DFT results

When TaC (P63/mmc) (compare: structure) is calculated with PBE against the same structure, the energy in PBE above the lower structure in its try's report is 52 meV per atom.